DFT results

compound  space group  system  functional  remark  result
m-ZrO₂  -  N incorporated on the O sublattice next to N incorporated on the O sublattice  r2SCAN  -  transition level above valence band (+4/+3) 0.84 eV; transition level above valence band (+3/+2) 1.59 eV; transition level above valence band (+2/+1) 1.89 eV; transition level above valence band (+1/-2) 1.91 eV
PtOF2  Pca21  Tb on Pt's site  r2SCAN+rVV10 with HSE06 band edges  further charges may be stable  unpaired electrons outside 4f shells (charge 0) 1; unpaired electrons outside 4f shells (charge -1) 0.00
CuNbS3  Pnma  Ti on Nb's site, in the growth that favours it most  r2SCAN with HSE06 band edges  -  formation energy with Fermi level in mid gap 0.28 eV
orthorhombic Pt₃ZnO₆  No. 65  O monovacancy, 8p site (0.21, 0.37, 0)  r2SCAN with HSE06 band edges  further charges may be stable  transition level above valence band (0/-1) 0.50 eV; transition level below conduction band (0/-1) 0.72 eV